| Formula | Symmetry | System | Theory | Result |
|---|---|---|---|---|
| NiCoIn | P6₃/mmc | in the unit cell of NiAuIn | RPBE | mean density of states in a window of roughly ±0.2 eV centred on EF 1.624 states/eV per atom; spin polarization near the Fermi level -66.46 %; highest spin moment of any atom 1.538 μB |
| rock-salt InP | Fm-3m | - | PBEsol | mean density of states in a window of roughly ±0.2 eV centred on EF 0.556 states/eV per atom |
| Pb₂SeTe | - | 2D form | PBE0@PBE | calculated direct gap Eg,dir 1.886 eV |
| Ba₂PbSnO₆ | P4/mmm | [100] axis strained uniaxially by -1.5% | PBEsol | calculated band gap 0.00 eV |
| HfMoN₂ | P3̄m1 | (112̄0) biaxial strain, ε = -1.6% | SevenNet-l3i5 (machine-learned potential) | cell volume per atom 11.1 Å3/atom |
| K2SnI6 | P4/mnc | - | revPBE | calculated direct gap Eg,dir 0.730 eV |
| orthorhombic iridium monosilicide | - | at a pressure of 10 GPa | MS2 | mean density of states in a window of roughly ±0.2 eV centred on EF 0.343 states/eV per atom |
| BaNi₂GeSn | I4mm | [110] axis strained uniaxially by +3% | r²SCAN | mean density of states in a window of roughly ±0.2 eV centred on EF 0.606 states/eV per atom |